DFT results

WC run on Ar [R-3m] (remark: doubtful: it includes the strain energy of another functional's geometry) finished: ΔE vs. FCC = 2.61 meV atom⁻¹
r2SCAN+D3(BJ) run on Kr [Im-3m] finished: ΔE vs. FCC = 6.13 meV atom⁻¹